Calculated properties

Within a fit to the RPA's screening (on r²SCAN's bands), GeSi$_{4}$C$_{5}$ [No. 44] is found to have a screening parameter μ of 1.44 Å⁻¹.
Within a fit to the RPA's screening (on r²SCAN's bands), CdI [No. 166] is found to have a screening parameter μ of 1.14 Å⁻¹.
Within a fit to the RPA's screening (on r²SCAN's bands), chalcopyrite zinc silicon diarsenide is found to have a screening parameter μ of 1.22 Å⁻¹.
Within a fit to the RPA's screening (on r²SCAN's bands), Pb$_{2}$ZrGeO$_{6}$ [No. 160] is found to have a screening parameter μ of 1.41 Å⁻¹.
Within a fit to the RPA's screening (on r²SCAN's bands), zircon-type NbBO$_{4}$ is found to have a screening parameter μ of 1.50 Å⁻¹.
Within a fit to the RPA's screening (on r²SCAN's bands), InSe$_{2}$ [No. 12] is found to have a screening parameter μ of 1.21 Å⁻¹.
Within a fit to the RPA's screening (on r²SCAN's bands), MgAlRhO$_{4}$ [No. 74] is found to have a screening parameter μ of 1.45 Å⁻¹.
Within a fit to the RPA's screening (on r²SCAN's bands), Be$_{5}$O$_{2}$N$_{2}$ [No. 194] is found to have a screening parameter μ of 1.50 Å⁻¹.
Within a fit to the RPA's screening (on r²SCAN's bands), Na$_{2}$B$_{4}$O$_{7}$ (anhydrous sodium tetraborate) [No. 110] is found to have a screening parameter μ of 1.41 Å⁻¹.
Within a fit to the RPA's screening (on r²SCAN's bands), In$_{3}$AsSe$_{3}$ [No. 8] is found to have a screening parameter μ of 1.15 Å⁻¹.
Within a fit to the RPA's screening (on r²SCAN's bands), Rh2O3 [Ia-3] is found to have a screening parameter μ of 1.45 Å⁻¹.
YIn$_{7}$N$_{8}$ [No. 156] was studied in a fit to the RPA's screening (on r²SCAN's bands), where its screening parameter μ equals 1.30 Å⁻¹.